Computed values

Compound & Symmetry & System & Theory & Remark & Work function Φ [eV] \\
\hline
Ag2GaS3 & Cc & (010) surface, 12.0 Å film & HSE & - & 6.46 \\
(110) Ta$_{5}$Rh surface & P4/mmm & 9.2 Å thick film & r2SCAN+D3(BJ)-ATM & - & 4.65 \\
Mn2CoZn & - & (110) film, about 8 Å thick, with Ge for the outermost Zn & HSE & doubtful & 4.49 \\
(10$\bar{1}$0) La$_{2}$PtAs$_{2}$ surface & P6$_{3}$/mmc & 11.3 Å thick film & GAM & - & 3.04 \\